Formula  Space group  Case  Method  Result
C14 ZrAl2(10-10)  -  9.2 Å film  MS2  work function 3.76 eV
ZrWTe8(110)  P422, tetragonal  9.1 Å film  PBEsol  average nearest-neighbor distance ⟨dNN⟩ 2.799 Å; slab thickness d between the centres of the outermost atoms 8.412 Å; shortest interatomic distance d_min 2.756 Å
ZrTaMo(010)  Cmmm, orthorhombic  13.9 Å film  PBE  surface energy per unit area 1.77 J/m²
FeCo2  -  (0001) thin film, about 12 Å thick ({111} on the underlying cubic axes), with Ir for the outermost Co  PBEsol  average nearest-neighbor distance ⟨dNN⟩ 2.453 Å; thickness between the outermost atoms 10.32 Å; nearest-neighbor distance between a substituted site and the rest of the film 2.557 Å